formula	space group	case	theory	remark	result	measured
hexagonal cobalt(30$\bar{3}$1)	P6$_3$/mmc	unreconstructed, terrace ending in a close pair of planes, vicinal to (10-10), second lowest-energy edge termination in PBEsol, whose least coordinated atom is Co with 6 neighbours	LDA on rescaled PBEsol geometries	not checked against measurements	E$_{vac}$ − E$_F$ 4.86 eV	Co (phase not stated): work function 5 eV (typical literature value)
cubic copper	Fm$\bar{3}$m	(100) cleavage with Ru replacing Cu atoms at the fracture plane, 3.92 Ru per nm² or 1 per 4 primitive cells of the plane, neutral cell, cut between atomic planes 1.79 Å apart, with Ru on the relaxed surface after cleaving	r2SCAN meta-GGA	-	E$_{vac}$ − E$_F$ (of the face with Ru) 4.73 eV	-